Simulation summary

According to the study of a defect (r²SCAN+rVV10, against HSE06's band edges), a zinc interstitial in Ga<sub>7</sub>Te<sub>10</sub> (R32) has a defect formation energy (DFE) with E<sub>F</sub> at the center of the band gap, under defect-favoring growth conditions of 1.54 eV and an interstitial E<sub>f</sub> at E<sub>F</sub> = E<sub>g</sub>/2 (elemental chemical potential) of 0.59 eV. According to r2SCAN, the (10-10) surface of Sr2PdIn6 (P-3m1) has an E<sub>vac</sub> − E<sub>F</sub> of 3.08 eV. At the r2SCAN level, La12Ni6Pb (Im-3) shows a net magnetic moment μ of 0.00 Bohr magnetons per atom. According to r2SCAN, NaPdH2 (P4/mmm) has a formation energy from the elements of -0.30 eV/atom. At the r2SCAN level, Sr3Ga2O6 (P21) shows a formation energy from the elements of -2.56 eV/atom. At the r²SCANh level, BaSnO2 (P21/c) shows a theoretical E<sub>gap</sub> of 2.30 eV. According to r²SCAN+rVV10, the (10-1) surface of Nb3Mo7 (C2/m) has a surface energy per unit area of 3.50 J/m^2. At the r2SCAN level, Cr<sub>2</sub>C (Pnnm) shows a theoretical density of 6.06 g/cm3, an energy relative to the most stable decomposition products of 13 meV/atom, an atomisation energy per atom of 4.85 eV/atom and a density of states at the Fermi energy of 0.30 per eV per atom. According to r2SCAN, SrCdAl<sub>3</sub> (I-4m2) has a degree of current spin polarization (negative when minority-spin dominated) of 0.00 %, a ħω_p (minimum over directions) of 2.97 eV, a maximum plasma frequency over all directions of 5.10 eV, a resistivity–MFP product of 23.1 10⁻¹⁶ Ω m², a best-axis ρλ product of 18.8 10⁻¹⁶ Ω m² and a resistivity × electron MFP, worst axis of 43.2 10⁻¹⁶ Ω m². According to r2SCAN, a (010) slab of CeNi (Cmcm) (remark: on (010), O next to Ce, H to Ce and Ni) has a r2SCAN H<sub>2</sub>O* dissociation barrier of 0.06 eV, a r2SCAN energy of H<sub>2</sub>O fragments coadsorbed on neighboring sites of -2.59 eV and a r²SCAN transition state energy for dissociative chemisorption of H<sub>2</sub>O of -0.701 eV. According to r2SCAN, a (10-17) slab of Hf<sub>2</sub>Ta<sub>2</sub>C<sub>3</sub> (R-3m) (remark: on (10−17), next to Ta) has a r2SCAN H<sub>2</sub>* dissociation barrier of 0.03 eV, a r²SCAN transition state energy for dissociative chemisorption of H<sub>2</sub> of -0.21 eV and a r2SCAN energy of H<sub>2</sub> fragments coadsorbed on neighboring sites of -2.69 eV. According to r²SCAN+rVV10, Ag<sub>3</sub>PTe<sub>4</sub> (I-42m) (spin polarisation off) has a V/N of 30.1 A^3/atom.